- the reaction Ta((CH3)3CN)(N(CH3)2)2(NH2)* + H* → Ta((CH3)3CN)(N(CH3)2)(NH2)* + HN(CH3)2* on N-terminated ε-TaN(10-11): harmonic transition-state theory on optB88-vdW//rev-vdW-DF2 (remark: the same calculation in rev-vdW-DF2 missed its lab check on barriers) base-10 logarithm of the per-site forward rate constant in s⁻¹ at 200 °C and unit coverages -7.3, base-10 logarithm of the per-site forward rate constant in s⁻¹ at 300 °C and unit coverages -3.5, base-10 logarithm of the per-site forward rate constant in s⁻¹ at 400 °C and unit coverages -0.9